| crystal | space group | system | theory | calculated band gap [eV] |
|---|---|---|---|---|
| CaNi2InZn2 | P-3m1 | on the lattice of CaNi2AgZn2 | DFT-HSE06 | 0.0 |
| BeCdSi2As4 | I-4, tetragonal | - | DFT-r2SCAN | 1.4 |